Calculated properties

According to WC, neutral Ge_Si in GeSi2O6 in C2 (36-atom supercell, referenced to the pure elements) (remark: doubtful: it includes the strain energy of another functional's geometry) has a formation energy of 3.7 eV.
At the MACE-MPA-0 (machine-learned potential) level, Ni2GeSi in Pmm2 shows a cell volume per atom of 12 Å³/atom.